crystal  symmetry  case  method  remark  surface energy [J m⁻²]
Cs2AuH5(100) slab  I4mm, no. 107  9.3 Å thin film  SevenNet-l3i5 (machine-learned potential)  -  0.15
MnFe5Co2  Cmm2  (010) surface, 7.9 Å film  DFT (PBEsol)  doubtful  2.76
HfZr3N4(110) slab  P4/mmm, no. 123  4.5 Å thin film  PET-OMAD-S (machine-learned potential)  -  1.45
MgLaNi2Ga2  P-3m1  (11-20) surface, 8.4 Å film  PET-OMat-S (machine-learned potential)  -  1.11
InGa3Al2N6(100) slab  C2, no. 5  4.8 Å thin film  hybrid DFT (HSE06)  -  2.13
Mg4PtSi2  R-3m  (11-20) surface, 11.0 Å film  PET-MAD-S 1.6 (machine-learned potential)  -  0.99
Li2CdSb(110) slab  Fm-3m, no. 225  9.5 Å thin film  MACE-MPA-0 (machine-learned potential)  -  0.40
RuSn(110) slab  Pm-3m, no. 221  13.6 Å thin film  r2SCAN+SOC  -  1.02
MgHg4SeTe4(010) slab  Imm2, no. 44  9.1 Å thin film  MACE-MPA-0 (machine-learned potential)  -  0.13
BeGeN2(100) slab  Pna21, no. 33  12.9 Å thin film  DFT (r2SCAN)  doubtful: the cell isn't fully relaxed  2.19
MgTbNi(001) slab  Cmcm, no. 63  9.9 Å thin film  DFT (PBEsol)  -  1.23
MgRh3In2(110) slab  P4/mmm, no. 123  4.5 Å thin film  PET-MAD-S 1.6 (machine-learned potential)  -  1.48